Relaxed structures from a DFT study of interstitial H inside the layer in free-standing monolayer GaS

They can include metastable forms and reference structures, such as a clean host or a free molecule. Learned potentials proposed many of the starting structures, and made any amorphous part.

A slab (Ga72HS72, charge +2, net moment 1 μB), relaxed in r2SCAN+rVV10:
145
Lattice="21.4627 0 0 -10.7314 18.5873 0 0 0 21" pbc="T T F"
S 0.002 2.144 8.145
S -8.871 17.514 8.147
S 8.875 17.514 8.145
S 3.585 2.069 8.2
S 7.154 2.064 8.204
S 10.731 2.06 8.208
S 14.309 2.063 8.197
S 17.88 2.069 8.194
S -1.792 5.164 8.204
S 1.795 5.164 8.208
S 5.365 5.163 8.201
S 8.938 5.161 8.237
S 12.524 5.161 8.235
S 16.099 5.164 8.198
S -3.58 8.259 8.197
S 0.002 8.255 8.215
S 3.582 8.258 8.199
S 7.15 8.263 8.207
S 10.732 8.267 8.236
S 14.313 8.265 8.206
S -5.369 11.357 8.197
S -1.793 11.356 8.239
S 1.795 11.356 8.24
S 5.37 11.357 8.2
S 8.943 11.36 8.204
S 12.521 11.361 8.203
S 10.733 14.449 8.201
S -7.155 14.452 8.212
S -3.583 14.46 8.214
S 0 14.464 8.236
S 3.583 14.461 8.212
S 7.157 14.452 8.209
S -5.362 17.559 8.211
S -1.789 17.558 8.198
S 1.788 17.558 8.194
S 5.363 17.558 8.206
Ga 0.002 -0.001 8.808
Ga 3.607 0.021 9.283
Ga 7.165 0.003 9.282
Ga 14.298 0.003 9.277
Ga 17.858 0.02 9.277
Ga 1.822 3.113 9.28
Ga 5.379 3.107 9.28
Ga 8.943 3.083 9.279
Ga 12.522 3.082 9.276
Ga 16.084 3.106 9.274
Ga 19.643 3.113 9.277
Ga 0.001 6.189 9.281
Ga 3.586 6.202 9.282
Ga 7.14 6.204 9.281
Ga 10.732 6.197 9.276
Ga 14.323 6.204 9.277
Ga 17.879 6.202 9.277
Ga -5.36 9.297 9.279
Ga -1.795 9.275 9.279
Ga 1.798 9.275 9.281
Ga 5.362 9.296 9.282
Ga 8.929 9.301 9.281
Ga 12.534 9.302 9.28
Ga -3.596 12.395 9.28
Ga 0.001 12.394 9.277
Ga 3.598 12.396 9.28
Ga 7.153 12.381 9.282
Ga 10.732 12.376 9.281
Ga 14.312 12.381 9.282
Ga -5.369 15.492 9.284
Ga -1.8 15.504 9.28
Ga 1.8 15.506 9.279
Ga 5.37 15.492 9.28
Ga 8.947 15.454 9.281
Ga 12.517 15.455 9.283
Ga 0.001 18.58 9.279
H -10.729 18.583 10.498
Ga 3.606 0.021 11.722
Ga 7.165 0.003 11.721
Ga 14.298 0.002 11.715
Ga 17.858 0.021 11.716
Ga 1.821 3.112 11.719
Ga 5.38 3.107 11.722
Ga 8.943 3.083 11.72
Ga 12.521 3.082 11.717
Ga 16.084 3.105 11.715
Ga 19.643 3.113 11.715
Ga 0.001 6.19 11.716
Ga 3.586 6.202 11.72
Ga 7.14 6.204 11.722
Ga 10.732 6.197 11.723
Ga 14.324 6.204 11.718
Ga 17.879 6.202 11.716
Ga -5.36 9.297 11.719
Ga -1.795 9.275 11.72
Ga 1.798 9.276 11.722
Ga 5.362 9.296 11.722
Ga 8.929 9.301 11.722
Ga 12.534 9.302 11.721
Ga -3.596 12.395 11.721
Ga 0.001 12.393 11.724
Ga 3.598 12.396 11.722
Ga 7.153 12.382 11.721
Ga 10.733 12.376 11.722
Ga 14.311 12.381 11.721
Ga -5.369 15.492 11.72
Ga -1.8 15.505 11.721
Ga 1.8 15.505 11.719
Ga 5.37 15.492 11.716
Ga 8.946 15.455 11.72
Ga 12.517 15.455 11.722
Ga 0.001 18.58 11.718
Ga 0.001 -0.001 12.185
S 3.585 2.07 12.803
S 7.155 2.065 12.798
S 10.733 2.06 12.789
S 14.31 2.064 12.794
S 17.879 2.07 12.796
S -1.793 5.163 12.789
S 1.794 5.164 12.792
S 5.365 5.163 12.801
S 8.939 5.161 12.764
S 12.526 5.16 12.761
S 16.099 5.162 12.794
S -3.58 8.258 12.8
S 0.001 8.254 12.785
S 3.582 8.258 12.804
S 7.15 8.263 12.796
S 10.732 8.266 12.765
S 14.314 8.263 12.791
S -5.368 11.356 12.803
S -1.793 11.355 12.761
S 1.795 11.356 12.762
S 5.37 11.357 12.803
S 8.943 11.36 12.799
S 12.522 11.36 12.8
S 10.731 14.449 12.803
S -7.155 14.452 12.792
S -3.582 14.46 12.788
S 0.001 14.464 12.764
S 3.583 14.462 12.787
S 7.156 14.453 12.791
S -5.361 17.559 12.794
S -1.788 17.559 12.803
S 1.79 17.559 12.802
S 5.363 17.56 12.788
S 0 2.144 12.85
S -8.874 17.516 12.855
S 8.874 17.516 12.852

A slab (Ga72HS72, charge +1), relaxed in r2SCAN+rVV10:
145
Lattice="21.4627 0 0 -10.7314 18.5873 0 0 0 21" pbc="T T F"
S 9.012 17.515 8.149
S 0.009 2.07 8.2
S 3.583 2.067 8.206
S 7.154 2.065 8.207
S 10.726 2.067 8.207
S 14.3 2.071 8.198
S 17.886 2.144 8.151
S -1.783 5.169 8.213
S 1.793 5.166 8.207
S 5.368 5.164 8.207
S 8.941 5.164 8.206
S 12.515 5.167 8.207
S 16.092 5.168 8.213
S -3.577 8.262 8.208
S 0.001 8.264 8.206
S 3.577 8.261 8.207
S 7.154 8.259 8.206
S 10.731 8.261 8.207
S 14.308 8.264 8.206
S -5.365 11.359 8.209
S -1.789 11.359 8.209
S 1.787 11.357 8.207
S 5.365 11.353 8.207
S 8.944 11.353 8.207
S 12.522 11.357 8.206
S 3.575 14.45 8.212
S 7.155 14.447 8.201
S -7.153 14.456 8.207
S -3.577 14.456 8.209
S -0.001 14.456 8.208
S 10.734 14.45 8.214
S 5.297 17.515 8.152
S -8.935 17.556 8.215
S -5.363 17.554 8.206
S -1.792 17.554 8.206
S 1.781 17.556 8.214
Ga 17.886 -0.001 8.812
Ga 0.033 0.02 9.281
Ga 3.595 0.006 9.284
Ga 7.154 0.002 9.284
Ga 10.713 0.005 9.284
Ga 14.274 0.022 9.28
Ga -1.752 3.117 9.28
Ga 1.81 3.11 9.282
Ga 5.373 3.103 9.284
Ga 8.936 3.103 9.284
Ga 12.499 3.11 9.282
Ga 16.061 3.117 9.28
Ga -3.577 6.207 9.285
Ga 0.014 6.208 9.284
Ga 3.585 6.199 9.284
Ga 7.155 6.196 9.284
Ga 10.723 6.199 9.284
Ga 14.294 6.208 9.284
Ga -5.367 9.296 9.284
Ga -1.787 9.296 9.284
Ga 1.791 9.292 9.284
Ga 5.367 9.285 9.283
Ga 8.942 9.285 9.284
Ga 12.518 9.293 9.284
Ga -7.152 12.389 9.284
Ga -3.577 12.391 9.285
Ga -0.002 12.389 9.284
Ga 3.574 12.374 9.284
Ga 7.155 12.367 9.282
Ga 10.735 12.374 9.284
Ga 5.366 15.449 9.28
Ga -8.932 15.483 9.285
Ga -5.363 15.489 9.284
Ga -1.792 15.489 9.284
Ga 1.779 15.483 9.285
Ga 8.942 15.451 9.28
H 7.155 18.581 10.499
Ga 0.034 0.022 11.718
Ga 3.595 0.006 11.721
Ga 7.154 0.002 11.723
Ga 10.715 0.005 11.721
Ga 14.274 0.022 11.718
Ga -1.752 3.117 11.717
Ga 1.809 3.11 11.721
Ga 5.373 3.103 11.722
Ga 8.936 3.103 11.722
Ga 12.501 3.109 11.722
Ga 16.061 3.116 11.717
Ga -3.577 6.206 11.719
Ga 0.013 6.207 11.721
Ga 3.585 6.199 11.722
Ga 7.155 6.196 11.723
Ga 10.724 6.199 11.723
Ga 14.296 6.207 11.721
Ga -5.366 9.296 11.723
Ga -1.787 9.296 11.723
Ga 1.79 9.292 11.723
Ga 5.367 9.285 11.722
Ga 8.942 9.285 11.722
Ga 12.519 9.292 11.723
Ga -7.152 12.389 11.723
Ga -3.577 12.391 11.723
Ga -0.002 12.389 11.722
Ga 3.574 12.374 11.721
Ga 7.155 12.368 11.721
Ga 10.735 12.373 11.721
Ga 5.366 15.448 11.718
Ga 8.942 15.449 11.718
Ga -8.933 15.484 11.719
Ga -5.363 15.489 11.723
Ga -1.791 15.489 11.722
Ga 1.78 15.483 11.72
Ga 17.886 -0.001 12.183
S 0.008 2.07 12.8
S 3.581 2.067 12.799
S 7.155 2.065 12.799
S 10.728 2.067 12.798
S 14.301 2.07 12.801
S 17.886 2.145 12.845
S -1.784 5.167 12.789
S 1.792 5.165 12.798
S 5.367 5.164 12.799
S 8.942 5.164 12.8
S 12.517 5.166 12.798
S 16.093 5.166 12.788
S -3.577 8.26 12.798
S 0.001 8.263 12.8
S 3.577 8.261 12.799
S 7.154 8.259 12.8
S 10.732 8.261 12.799
S 14.308 8.262 12.8
S -5.365 11.359 12.798
S -1.788 11.359 12.798
S 1.788 11.357 12.799
S 5.366 11.354 12.798
S 8.943 11.354 12.798
S 12.522 11.357 12.799
S 7.154 14.447 12.8
S -7.154 14.457 12.799
S -3.577 14.457 12.798
S 0 14.457 12.798
S 3.576 14.45 12.791
S 10.732 14.451 12.789
S 5.297 17.515 12.846
S -8.937 17.557 12.788
S -5.363 17.554 12.8
S -1.79 17.554 12.8
S 1.783 17.556 12.789
S 9.011 17.515 12.851

A slab (Ga72HS72, net moment 1 μB), relaxed in r2SCAN+rVV10:
145
Lattice="21.4627 0 0 -10.7314 18.5873 0 0 0 21" pbc="T T F"
S -0.006 2.062 8.216
S 3.575 2.063 8.206
S 7.152 2.065 8.205
S 10.728 2.066 8.204
S 14.301 2.07 8.198
S 17.87 2.095 8.185
S -1.788 5.171 8.2
S 1.786 5.162 8.205
S 5.363 5.162 8.206
S 8.941 5.163 8.204
S 12.517 5.166 8.204
S 16.094 5.171 8.206
S -3.577 8.264 8.205
S 0.002 8.263 8.206
S 3.576 8.259 8.205
S 7.153 8.259 8.205
S 10.731 8.261 8.205
S 14.308 8.264 8.203
S -5.364 11.36 8.205
S -1.787 11.361 8.205
S 1.791 11.361 8.205
S 5.365 11.356 8.205
S 8.944 11.355 8.205
S 12.522 11.357 8.204
S 7.155 14.448 8.2
S -7.152 14.456 8.206
S -3.575 14.457 8.205
S 0.003 14.459 8.205
S 3.58 14.459 8.2
S 10.736 14.45 8.208
S 8.961 17.526 8.185
S -8.937 17.552 8.203
S -5.363 17.554 8.206
S -1.786 17.555 8.205
S 1.792 17.556 8.2
S 5.374 17.559 8.234
Ga 17.961 0.043 9.23
Ga 7.156 0 9.279
Ga 10.734 -0.001 9.277
Ga 14.304 0.008 9.278
Ga 1.788 3.098 9.281
Ga 5.363 3.096 9.28
Ga 8.939 3.098 9.279
Ga 12.514 3.101 9.277
Ga 16.078 3.107 9.278
Ga 19.666 3.094 9.282
Ga -3.573 6.198 9.279
Ga -0.002 6.197 9.279
Ga 3.574 6.194 9.28
Ga 7.152 6.194 9.279
Ga 10.728 6.196 9.279
Ga 14.304 6.202 9.279
Ga -5.365 9.296 9.279
Ga -1.787 9.295 9.279
Ga 1.789 9.295 9.279
Ga 5.364 9.29 9.279
Ga 8.942 9.291 9.279
Ga 12.52 9.294 9.279
Ga -7.152 12.391 9.28
Ga -3.575 12.393 9.279
Ga 0.002 12.393 9.279
Ga 3.578 12.394 9.278
Ga 7.154 12.385 9.279
Ga 10.734 12.385 9.28
Ga -8.939 15.492 9.28
Ga -5.363 15.489 9.28
Ga -1.786 15.49 9.279
Ga 1.793 15.492 9.277
Ga 5.37 15.481 9.279
Ga 8.942 15.47 9.28
Ga -7.154 18.585 9.28
Ga 10.722 18.583 9.284
H 19.249 0.787 10.508
Ga 7.157 0 11.716
Ga 10.736 -0.001 11.716
Ga 14.307 0.009 11.71
Ga 1.788 3.098 11.718
Ga 5.363 3.096 11.717
Ga 8.94 3.098 11.716
Ga 12.514 3.101 11.715
Ga 16.08 3.107 11.716
Ga 19.666 3.094 11.717
Ga -3.572 6.198 11.717
Ga -0.002 6.197 11.717
Ga 3.574 6.194 11.717
Ga 7.152 6.194 11.717
Ga 10.728 6.196 11.716
Ga 14.304 6.202 11.715
Ga -5.365 9.296 11.716
Ga -1.787 9.296 11.716
Ga 1.79 9.296 11.716
Ga 5.364 9.291 11.717
Ga 8.942 9.291 11.717
Ga 12.52 9.294 11.716
Ga -7.152 12.391 11.717
Ga -3.575 12.393 11.716
Ga 0.002 12.393 11.716
Ga 3.579 12.395 11.716
Ga 7.154 12.385 11.717
Ga 10.735 12.385 11.717
Ga -8.938 15.491 11.718
Ga -5.363 15.489 11.717
Ga -1.786 15.49 11.716
Ga 1.794 15.492 11.715
Ga 5.372 15.484 11.711
Ga 8.942 15.47 11.718
Ga -7.153 18.584 11.718
Ga 10.724 18.582 11.719
Ga 17.976 0.052 11.755
S 5.382 17.565 12.749
S -0.005 2.062 12.783
S 3.576 2.064 12.792
S 7.153 2.065 12.791
S 10.729 2.065 12.789
S 14.301 2.069 12.793
S 17.869 2.096 12.813
S -1.788 5.172 12.797
S 1.786 5.163 12.792
S 5.364 5.162 12.791
S 8.941 5.163 12.791
S 12.518 5.165 12.79
S 16.093 5.171 12.787
S -3.577 8.264 12.79
S 0.002 8.264 12.79
S 3.576 8.26 12.791
S 7.153 8.259 12.791
S 10.731 8.261 12.791
S 14.308 8.264 12.792
S -5.363 11.36 12.791
S -1.786 11.361 12.79
S 1.792 11.362 12.79
S 5.365 11.357 12.79
S 8.944 11.356 12.791
S 12.523 11.357 12.792
S 7.153 14.449 12.794
S 10.736 14.45 12.79
S -7.151 14.455 12.791
S -3.573 14.458 12.791
S 0.005 14.459 12.788
S 3.582 14.461 12.792
S 8.961 17.525 12.815
S -8.934 17.551 12.798
S -5.361 17.554 12.791
S -1.784 17.555 12.79
S 1.795 17.556 12.791

A slab (Ga72HS72, net moment 1 μB), relaxed in r2SCAN+rVV10:
145
Lattice="21.4627 0 0 -10.7314 18.5873 0 0 0 21" pbc="T T F"
S -8.782 17.455 7.934
S -0.007 2.186 8.031
S 8.892 17.525 8.104
S 3.568 2.066 8.214
S 7.16 2.067 8.193
S 10.738 2.065 8.214
S 14.315 2.066 8.219
S -1.795 5.16 8.242
S 1.794 5.173 8.224
S 5.369 5.165 8.195
S 8.947 5.164 8.206
S 12.523 5.161 8.215
S 16.098 5.157 8.217
S -3.576 8.259 8.212
S 0 8.265 8.206
S 3.58 8.268 8.203
S 7.156 8.263 8.209
S 10.733 8.259 8.21
S 14.311 8.258 8.216
S -5.359 11.349 8.205
S -1.784 11.356 8.212
S 1.793 11.362 8.213
S 5.368 11.364 8.209
S 8.945 11.358 8.206
S 12.519 11.355 8.203
S -7.14 14.432 8.207
S -3.562 14.449 8.195
S 0.009 14.457 8.213
S 3.584 14.461 8.216
S 10.722 14.463 8.237
S -5.333 17.551 8.198
S -1.772 17.553 8.202
S 1.8 17.555 8.216
S 17.895 2.055 8.269
S 7.166 14.464 8.252
S 5.386 17.564 8.262
Ga -10.618 18.584 8.806
Ga -8.922 15.518 9.235
Ga -7.17 18.553 9.221
Ga 7.174 0.004 9.273
Ga 14.31 0.006 9.302
Ga -1.751 3.079 9.298
Ga 1.756 3.088 9.264
Ga 5.373 3.1 9.269
Ga 8.944 3.098 9.279
Ga 12.524 3.098 9.291
Ga 16.093 3.101 9.306
Ga 0.001 6.207 9.288
Ga 3.59 6.205 9.278
Ga 7.155 6.194 9.278
Ga 10.733 6.195 9.285
Ga 14.31 6.193 9.291
Ga 17.878 6.2 9.296
Ga -5.361 9.291 9.287
Ga -1.787 9.292 9.286
Ga 1.79 9.294 9.282
Ga 5.366 9.298 9.281
Ga 8.945 9.294 9.283
Ga 12.52 9.292 9.284
Ga -3.574 12.389 9.281
Ga 0.003 12.392 9.286
Ga 3.581 12.395 9.288
Ga 7.159 12.384 9.291
Ga 10.733 12.382 9.285
Ga 14.314 12.373 9.281
Ga -5.349 15.481 9.264
Ga -1.783 15.489 9.28
Ga 1.795 15.491 9.291
Ga 5.363 15.488 9.309
Ga 8.951 15.532 9.309
Ga 0.008 18.585 9.286
Ga 7.206 18.571 9.329
H -0.013 0.019 10.512
Ga 7.152 0.006 11.707
Ga 14.289 0.004 11.735
Ga 1.752 3.084 11.72
Ga 5.371 3.102 11.702
Ga 8.939 3.098 11.717
Ga 12.519 3.098 11.729
Ga 16.09 3.101 11.74
Ga -0.001 6.209 11.722
Ga 3.587 6.203 11.712
Ga 7.153 6.193 11.716
Ga 10.73 6.195 11.722
Ga 14.308 6.195 11.729
Ga 17.873 6.207 11.729
Ga -5.367 9.299 11.725
Ga -1.79 9.295 11.725
Ga 1.788 9.293 11.721
Ga 5.362 9.292 11.719
Ga 8.944 9.293 11.721
Ga 12.518 9.294 11.723
Ga -3.582 12.395 11.719
Ga -0.003 12.392 11.722
Ga 3.575 12.39 11.727
Ga 7.15 12.374 11.725
Ga 10.73 12.382 11.719
Ga 14.303 12.386 11.714
Ga -8.954 15.535 11.691
Ga -5.364 15.489 11.697
Ga -1.795 15.491 11.718
Ga 1.784 15.489 11.729
Ga 5.35 15.481 11.742
Ga -7.207 18.572 11.676
Ga -0.008 18.585 11.724
Ga -1.755 3.092 11.753
Ga 8.925 15.519 11.766
Ga 7.171 18.554 11.784
Ga 21.346 0.022 12.212
S 3.569 2.054 12.741
S -5.388 17.565 12.745
S 7.148 2.067 12.789
S 10.725 2.065 12.795
S 14.303 2.068 12.815
S 17.894 2.065 12.796
S -1.796 5.179 12.788
S 1.797 5.166 12.769
S 5.365 5.158 12.791
S 8.941 5.162 12.793
S 12.516 5.165 12.801
S 16.094 5.166 12.813
S -3.581 8.27 12.804
S 0 8.268 12.803
S 3.577 8.261 12.795
S 7.153 8.258 12.79
S 10.73 8.26 12.796
S 14.307 8.263 12.797
S -5.37 11.366 12.797
S -1.794 11.363 12.795
S 1.785 11.357 12.796
S 5.36 11.351 12.802
S 8.945 11.355 12.802
S 12.518 11.359 12.799
S 3.563 14.449 12.813
S 7.143 14.434 12.797
S -7.169 14.467 12.752
S -3.586 14.461 12.791
S -0.009 14.458 12.796
S 10.741 14.463 12.765
S -1.801 17.555 12.793
S 1.773 17.553 12.807
S 5.335 17.551 12.808
S -8.9 17.53 12.895
S 0.008 2.203 12.998
S 8.789 17.456 13.066

A slab (Ga72HS72, charge +1), relaxed in HSE06:
145
Lattice="21.5908 0 0 -10.7954 18.6982 0 0 0 21" pbc="T T F"
S 0.008 2.082 8.195
S 3.603 2.079 8.194
S 7.197 2.078 8.194
S 10.792 2.079 8.196
S 14.385 2.083 8.194
S 17.992 2.156 8.154
S -1.795 5.198 8.205
S 1.803 5.196 8.195
S 5.4 5.195 8.193
S 8.995 5.195 8.193
S 12.591 5.197 8.196
S 16.189 5.198 8.205
S -3.598 8.309 8.196
S 0.001 8.312 8.194
S 3.599 8.31 8.194
S 7.197 8.308 8.193
S 10.796 8.31 8.195
S 14.393 8.312 8.194
S -5.398 11.426 8.196
S -1.799 11.426 8.195
S 1.799 11.425 8.194
S 5.397 11.422 8.195
S 8.997 11.421 8.195
S 12.596 11.425 8.194
S -7.198 14.543 8.196
S -3.598 14.543 8.196
S 0.001 14.543 8.196
S 3.598 14.537 8.204
S 7.197 14.533 8.196
S 10.796 14.538 8.205
S 5.332 17.622 8.153
S 9.062 17.622 8.151
S -8.991 17.662 8.206
S -5.396 17.659 8.194
S -1.801 17.659 8.194
S 1.794 17.662 8.205
Ga 17.993 0.003 8.803
Ga 0.034 0.021 9.268
Ga 3.616 0.006 9.264
Ga 7.197 0.002 9.262
Ga 10.778 0.005 9.264
Ga 14.357 0.023 9.268
Ga -1.76 3.138 9.268
Ga 1.822 3.129 9.263
Ga 5.405 3.121 9.261
Ga 8.99 3.121 9.262
Ga 12.573 3.129 9.264
Ga 16.153 3.138 9.269
Ga -3.598 6.244 9.267
Ga 0.014 6.245 9.264
Ga 3.607 6.236 9.261
Ga 7.197 6.233 9.261
Ga 10.788 6.236 9.262
Ga 14.38 6.245 9.265
Ga 1.801 9.348 9.261
Ga 5.399 9.341 9.262
Ga 8.995 9.34 9.262
Ga 12.593 9.348 9.262
Ga -5.399 9.351 9.262
Ga -1.798 9.351 9.262
Ga 3.595 12.448 9.264
Ga 7.197 12.439 9.264
Ga 10.799 12.448 9.264
Ga -7.195 12.463 9.262
Ga -3.598 12.465 9.261
Ga -0.001 12.463 9.262
Ga 5.398 15.539 9.268
Ga 8.995 15.54 9.268
Ga -8.987 15.576 9.266
Ga -5.395 15.582 9.262
Ga -1.801 15.582 9.262
Ga 1.791 15.576 9.266
H 7.198 18.691 10.502
Ga 0.038 0.022 11.729
Ga 3.618 0.006 11.725
Ga 7.197 0.002 11.724
Ga 10.778 0.005 11.726
Ga 14.358 0.023 11.73
Ga -1.762 3.136 11.729
Ga 1.822 3.129 11.727
Ga 5.405 3.122 11.724
Ga 8.989 3.122 11.724
Ga 12.573 3.129 11.728
Ga 16.156 3.136 11.73
Ga -3.598 6.243 11.726
Ga 0.014 6.245 11.725
Ga 3.607 6.236 11.724
Ga 7.197 6.233 11.724
Ga 10.787 6.236 11.725
Ga 14.38 6.245 11.726
Ga 1.801 9.348 11.724
Ga 5.399 9.34 11.724
Ga 8.995 9.34 11.725
Ga 12.593 9.348 11.725
Ga -5.398 9.352 11.725
Ga -1.798 9.351 11.724
Ga 3.595 12.447 11.725
Ga 7.197 12.44 11.728
Ga 10.799 12.446 11.725
Ga -7.195 12.463 11.724
Ga -3.598 12.465 11.723
Ga -0.001 12.463 11.724
Ga 5.398 15.538 11.729
Ga 8.997 15.539 11.728
Ga -8.986 15.575 11.725
Ga -5.395 15.581 11.724
Ga -1.801 15.581 11.724
Ga 1.79 15.576 11.725
Ga 7.2 18.695 12.196
S 0.011 2.083 12.799
S 3.605 2.08 12.794
S 7.197 2.078 12.791
S 10.79 2.08 12.793
S 14.383 2.084 12.802
S 17.993 2.153 12.847
S -1.793 5.199 12.787
S 1.805 5.197 12.793
S 5.4 5.195 12.792
S 8.994 5.195 12.792
S 12.59 5.198 12.794
S 16.189 5.199 12.788
S -3.598 8.311 12.792
S 0.001 8.313 12.793
S 3.599 8.31 12.791
S 7.197 8.308 12.792
S 10.795 8.31 12.792
S 14.393 8.313 12.794
S -5.397 11.427 12.79
S -1.799 11.426 12.79
S 1.797 11.424 12.793
S 5.397 11.42 12.794
S 8.997 11.42 12.794
S 12.597 11.424 12.793
S -7.195 14.542 12.793
S -3.598 14.542 12.79
S 0 14.542 12.792
S 3.596 14.535 12.789
S 7.198 14.532 12.799
S 10.798 14.535 12.788
S 5.331 17.621 12.848
S 9.066 17.619 12.849
S -8.988 17.661 12.787
S -5.394 17.658 12.794
S -1.802 17.658 12.793
S 1.792 17.661 12.788

A slab (Ga72HS72, net moment 1 μB), relaxed in HSE06:
145
Lattice="21.5908 0 0 -10.7954 18.6982 0 0 0 21" pbc="T T F"
S -0.005 2.073 8.211
S 3.597 2.075 8.206
S 7.194 2.077 8.205
S 10.791 2.078 8.203
S 14.385 2.083 8.193
S 17.977 2.109 8.18
S -1.799 5.201 8.196
S 1.797 5.192 8.204
S 5.395 5.192 8.206
S 8.993 5.194 8.204
S 12.591 5.197 8.201
S 16.189 5.203 8.202
S -3.598 8.314 8.203
S 0.001 8.313 8.204
S 3.597 8.308 8.204
S 7.195 8.308 8.205
S 10.794 8.31 8.204
S 14.393 8.315 8.202
S -5.396 11.429 8.205
S -1.797 11.429 8.204
S 1.801 11.428 8.204
S 5.397 11.424 8.204
S 8.997 11.423 8.204
S 12.598 11.425 8.204
S -7.194 14.542 8.207
S -3.596 14.544 8.205
S 0.003 14.545 8.204
S 3.601 14.545 8.198
S 7.197 14.534 8.197
S 10.801 14.536 8.208
S 9.016 17.629 8.182
S -8.991 17.657 8.203
S -5.395 17.659 8.207
S -1.797 17.66 8.205
S 1.802 17.661 8.198
S 5.404 17.663 8.227
Ga 18.067 0.044 9.204
Ga 7.198 0 9.271
Ga 10.798 0 9.267
Ga 14.389 0.009 9.266
Ga 1.799 3.116 9.27
Ga 5.395 3.115 9.271
Ga 8.992 3.116 9.27
Ga 12.588 3.12 9.266
Ga 16.172 3.127 9.264
Ga 19.786 3.112 9.27
Ga -3.594 6.235 9.266
Ga -0.003 6.234 9.268
Ga 3.595 6.231 9.27
Ga 7.194 6.231 9.271
Ga 10.792 6.233 9.269
Ga 14.389 6.239 9.267
Ga 5.396 9.346 9.27
Ga 8.995 9.346 9.27
Ga 12.594 9.349 9.27
Ga -5.397 9.351 9.269
Ga -1.798 9.351 9.269
Ga 1.8 9.35 9.27
Ga -7.195 12.465 9.271
Ga -3.596 12.467 9.271
Ga 0.002 12.467 9.269
Ga 3.6 12.468 9.268
Ga 7.197 12.458 9.269
Ga 10.799 12.458 9.271
Ga -8.992 15.584 9.272
Ga -5.395 15.582 9.272
Ga -1.797 15.583 9.27
Ga 1.804 15.584 9.266
Ga 5.403 15.574 9.268
Ga 8.995 15.56 9.27
Ga -7.197 18.695 9.272
Ga 10.786 18.696 9.275
H 19.329 0.771 10.508
Ga 7.2 0 11.732
Ga 10.8 0 11.73
Ga 14.393 0.01 11.722
Ga 1.799 3.116 11.731
Ga 5.395 3.115 11.733
Ga 8.993 3.116 11.731
Ga 12.588 3.12 11.728
Ga 16.174 3.126 11.725
Ga 19.785 3.112 11.726
Ga -3.594 6.235 11.728
Ga -0.003 6.235 11.73
Ga 3.595 6.231 11.732
Ga 7.194 6.231 11.732
Ga 10.792 6.233 11.731
Ga 14.389 6.24 11.728
Ga 5.396 9.346 11.731
Ga 8.995 9.346 11.732
Ga 12.595 9.349 11.731
Ga -5.397 9.351 11.73
Ga -1.798 9.352 11.73
Ga 1.8 9.351 11.731
Ga -7.195 12.465 11.733
Ga -3.596 12.467 11.732
Ga 0.003 12.468 11.731
Ga 3.601 12.47 11.73
Ga 7.197 12.459 11.731
Ga 10.799 12.458 11.732
Ga -8.99 15.584 11.734
Ga -5.394 15.582 11.734
Ga -1.796 15.583 11.731
Ga 1.805 15.585 11.728
Ga 5.405 15.578 11.723
Ga 8.996 15.561 11.731
Ga -7.196 18.695 11.734
Ga 10.788 18.694 11.732
Ga 18.088 0.054 11.774
S -0.007 2.075 12.789
S 3.596 2.076 12.798
S 7.196 2.077 12.798
S 10.794 2.078 12.794
S 14.386 2.082 12.796
S 17.975 2.111 12.815
S -1.799 5.202 12.799
S 1.796 5.193 12.796
S 5.395 5.193 12.797
S 8.994 5.194 12.797
S 12.592 5.196 12.794
S 16.189 5.202 12.79
S -3.598 8.313 12.794
S 0.001 8.314 12.795
S 3.597 8.309 12.797
S 7.195 8.309 12.797
S 10.795 8.31 12.797
S 14.394 8.313 12.797
S -5.395 11.427 12.797
S -1.796 11.429 12.797
S 1.803 11.43 12.795
S 5.397 11.425 12.795
S 8.997 11.423 12.797
S 12.597 11.424 12.799
S -7.193 14.541 12.799
S -3.594 14.544 12.798
S 0.006 14.546 12.794
S 3.605 14.549 12.796
S 7.196 14.535 12.799
S 10.8 14.536 12.795
S 9.016 17.629 12.82
S -8.989 17.656 12.804
S -5.393 17.659 12.799
S -1.794 17.661 12.796
S 1.807 17.662 12.795
S 5.416 17.671 12.751
